We ran HSE06 hybrid DFT on C on N's site next to Zr on Al's site in wurtzite AlN [P63mc] (charge +1, spin 1/2, about C3v symmetry, nucleus: Al with 4 N at 1.89 Å, 4.26 Å from the atom with the most spin, mean of 6 alike) (remark: the isotropic part lacks core polarization) and found that its isotropic hyperfine parameter a for ²⁷Al is 0.12 MHz and its ²⁷Al dipolar hyperfine coupling b (A∥ = a_iso + 2b) is 0.54 MHz.